Mg2Zn3O5 (Imm2) by PBEsol → volume 11.9 Å³/atom
GaAlNP (P3m1, No. 156), at 1.5 GPa by PET-OMat-S (machine-learned potential) → volume 15.7 Å³/atom
Ag<sub>2</sub>CoMnO<sub>4</sub> (I-4m2, No. 119) by PW91 → volume 11.8 Å³/atom
Ti<sub>2</sub>Nb<sub>3</sub>CrN<sub>6</sub> (Cm, No. 8) by PBE → volume 10.1 Å³/atom